DFT results

* short-circuited TaN(111)/Pca2_1-Hf0.5Zr0.5O2(001)/TaN(111) heterostructure with each electrode terminated by its Ta plane, 8 cation planes thick, ordered alloy, rock-salt TaN strained to fit the film, abrupt single-domain model, polarization counted from cubic fluorite, with 1/2 O added for each outermost cation at its top interface, at the bottom electrode: RPBE on r2SCAN+rVV10 geometries (remark: the same calculation in r2SCAN+rVV10 missed its lab check; an electrode reconstructed; includes any change in the interface's bonding) change in electron Schottky barrier height on polarization reversal (P away from minus toward the electrode) -0.72 eV
* short-circuited W(110)/Hf0.5Zr0.5O2(001)/W(110) capacitor with a polar Pca2_1 film, 8 cation planes thick, ordered alloy, bcc W strained to fit the film, abrupt single-domain model, polarization counted from cubic fluorite, with Sc in place of all the outermost cations and 1/2 O removed for each outermost cation at its top interface, at the top electrode: RPBE on r2SCAN+rVV10 geometries (remark: the same calculation in r2SCAN+rVV10 missed its lab check; includes any change in the interface's bonding) change in electron Schottky barrier height on polarization reversal (P away from minus toward the electrode) 1.46 eV
* a shorted capacitor of polar (Pca21) ZrO2 (001) between Ti-ended TiN(111) electrodes, 8 cation planes thick, rock-salt TiN strained to fit the film, abrupt single-domain model, polarization counted from cubic fluorite, with 1/2 F added for each outermost cation at its top interface, at the top electrode: spin-polarized r2SCAN+rVV10 on geometries relaxed without spin (remark: the same calculation in r2SCAN+rVV10 missed its lab check; a band edge is near the Fermi level in r2SCAN+rVV10, so carriers may spill into the film; electrons in the film probably pin an interface's barrier; includes any change in the interface's bonding) change in electron Schottky barrier height on polarization reversal (P away from minus toward the electrode) -0.08 eV
* short-circuited Ir(111)/wurtzite Al0.86B0.14N(0001)/Ir(111) capacitor, sharp-interface monodomain model, 8 cation planes, ordered supercell with zigzag minority-cation chains, Ir (fcc, Fm-3m) strained to the film's in-plane cell: r2SCAN+rVV10 (remark: this method missed its lab check; includes any change in the interface's bonding) change in electron Schottky barrier height on polarization reversal (P away from minus toward the electrode) 0.70 eV, effective screening length of the electrodes 0.023 Å
* short-circuited Mo(110)/Hf0.5Zr0.5O2(001)/Mo(110) capacitor with a polar Pca2_1 film, 8 cation planes thick, ordered alloy, bcc Mo strained to fit the film, abrupt single-domain model, polarization counted from cubic fluorite, with Nb in place of the metal of the electrode's first plane at its top interface, at the bottom electrode: PBEsol on r2SCAN+rVV10 geometries (remark: the same calculation in r2SCAN+rVV10 missed its lab check; includes any change in the interface's bonding) change in electron Schottky barrier height on polarization reversal (P away from minus toward the electrode) -0.07 eV
* a shorted capacitor of polar (Pca21) Hf0.5Zr0.5O2 (001) between RuAl(110) electrodes, 8 cation planes thick, ordered alloy, CsCl-type RuAl strained to fit the film, abrupt single-domain model, polarization counted from cubic fluorite, with 1/2 O removed and 1/2 N added for each outermost cation at its top interface, at the top electrode: r2SCAN+rVV10 (remark: this method missed its lab check; includes any change in the interface's bonding) change in electron Schottky barrier height on polarization reversal (P away from minus toward the electrode) -0.02 eV, effective screening length of the electrodes -0.002 Å
* short-circuited W(110)/HfO2(001)/W(110) capacitor with a polar Pca2_1 film, 8 cation planes thick, bcc W strained to fit the film, abrupt single-domain model, polarization counted from cubic fluorite, with 1 O added for each outermost cation at its top interface, at the top electrode: r2SCAN+rVV10 (remark: this method missed its lab check; includes any change in the interface's bonding) change in electron Schottky barrier height on polarization reversal (P away from minus toward the electrode) 0.37 eV, effective screening length of the electrodes 0.029 Å
* short-circuited Ti(0001)/wurtzite ZnO(0001)/Ti(0001) capacitor, thickness 8 cation planes, hcp Ti electrodes strained to the film's lattice, monodomain: spin-polarized r2SCAN+rVV10 on geometries relaxed without spin (remark: the same calculation in r2SCAN+rVV10 missed its lab check; an electrode reconstructed; an interface reacted; carriers spilled into the film in r2SCAN+rVV10, so barriers and fields reflect a pinned band edge, not the interface; includes any change in the interface's bonding) change in electron Schottky barrier height on polarization reversal (P away from minus toward the electrode) -0.68 eV
* short-circuited ZrN(111)/Pca2_1-HfO2(001)/ZrN(111) heterostructure with each electrode terminated by its Zr plane, NaCl-type ZrN strained onto a film of 8 cation planes, sharp-interface monodomain model, polarization relative to the cubic CaF₂-type structure: PBEsol on r2SCAN+rVV10 geometries (remark: the same calculation in r2SCAN+rVV10 missed its lab check; the electrode is strained by up to 6.9%; includes any change in the interface's bonding) change in electron Schottky barrier height on polarization reversal (P away from minus toward the electrode) 0.38 eV
* short-circuited ZrN(111)/Pca2_1-ZrO2(001)/ZrN(111) heterostructure with each electrode terminated by its N plane, 8 cation planes thick, rock-salt ZrN strained to fit the film, single domain, polarization counted from cubic fluorite: PBEsol on r2SCAN+rVV10 geometries (remark: the same calculation in r2SCAN+rVV10 missed its lab check; the electrode is strained by up to 6.2%; an electrode reconstructed; an interface reacted; includes any change in the interface's bonding) change in electron Schottky barrier height on polarization reversal (P away from minus toward the electrode) 0.58 eV
* a shorted capacitor of polar (Pca21) HfO2 (001) between Mo(110) electrodes, 8 cation planes thick, bcc Mo strained to fit the film, abrupt single-domain model, polarization counted from cubic fluorite, with 1/2 O added and 1/2 H added for each outermost cation at its top interface, at the top electrode: PBEsol on r2SCAN+rVV10 geometries (remark: the same calculation in r2SCAN+rVV10 missed its lab check; includes any change in the interface's bonding) change in electron Schottky barrier height on polarization reversal (P away from minus toward the electrode) 0.15 eV
* a shorted capacitor of wurtzite Ga0.67Sc0.33N (0001) between Zr-ended ZrN(111) electrodes, 8 cation planes thick, ordered alloy with zigzag chains of the rarer cation, rock-salt ZrN strained to fit the film, single domain: r2SCAN+rVV10 (remark: this method missed its lab check; an interface reacted; carriers spilled into the film in r2SCAN+rVV10, so barriers and fields reflect a pinned band edge, not the interface; includes any change in the interface's bonding) change in electron Schottky barrier height on polarization reversal (P away from minus toward the electrode) -1.39 eV, effective screening length of the electrodes -0.049 Å
* ferroelectric orthorhombic (Pca2_1) Hf0.5Zr0.5O2 (001) film sandwiched between short-circuited NiO2-terminated LaNiO3(001) electrodes, 8 cation planes thick, ordered alloy, cubic perovskite LaNiO3 strained to fit the film, abrupt single-domain model, polarization counted from cubic fluorite: r2SCAN+rVV10 (remark: this method missed its lab check; the electrode is strained by up to 6.2%; an electrode reconstructed; a band edge is near the Fermi level in r2SCAN+rVV10, so carriers may spill into the film; includes any change in the interface's bonding) change in electron Schottky barrier height on polarization reversal (P away from minus toward the electrode) 0.18 eV, effective screening length of the electrodes 0.015 Å
* short-circuited Mo(110)/wurtzite Ga0.67Sc0.33N(0001)/Mo(110) capacitor, 8 layers of cations, ordered alloy, minority-cation zigzag chains, bcc Mo electrode at the film's in-plane lattice constant, monodomain: PBEsol on r2SCAN+rVV10 geometries (remark: the same calculation in r2SCAN+rVV10 missed its lab check; the electrode is strained by up to 5.2%; an interface reacted; includes any change in the interface's bonding) change in electron Schottky barrier height on polarization reversal (P away from minus toward the electrode) -0.10 eV
* wurtzite-structured Zn0.67Mg0.33O(0001) thin film with titanium-terminated TiB2(0001) top and bottom electrodes shorted together, 8 cation layers, ordered alloy with the minority cation in zigzag chains, AlB2-structure TiB2 electrodes strained to the film's in-plane lattice, single domain: PBEsol on r2SCAN+rVV10 geometries (remark: the same calculation in r2SCAN+rVV10 missed its lab check; the electrode is strained by up to 7.3%; an interface reacted; carriers spilled into the film in r2SCAN+rVV10, so barriers and fields reflect a pinned band edge, not the interface; includes any change in the interface's bonding) change in electron Schottky barrier height on polarization reversal (P away from minus toward the electrode) -1.35 eV
* wurtzite-type Ga0.67Sc0.33N(0001) capacitor with Al-terminated RhAl(001) electrodes at zero bias, film thickness: 8 cation planes, alloy order: zigzag minority-cation chains, electrodes: CsCl-type RhAl strained to the film, interfaces: abrupt, single domain: PBEsol on r2SCAN+rVV10 geometries (remark: the same calculation in r2SCAN+rVV10 missed its lab check; includes any change in the interface's bonding) change in electron Schottky barrier height on polarization reversal (P away from minus toward the electrode) -1.12 eV